Calculated properties

With PBEsol, we obtain for La8As4Sb3P in I4/mmm, No. 139 a formation energy referenced to the P4/mmm phases of La2AsSb and La2AsP of 1.747 meV atom⁻¹.